DFT results

Task: estimate the RPBE result for a (001)-oriented Pd2TlP2 surface in #139.
Answer: DFT-RPBE adsorption energy E_ads of H 0.22 eV

Q: What does r2SCAN+rVV10 give for CuHgInTe3 in Cm?
A: The cell volume per atom is 31.5 Å3/atom.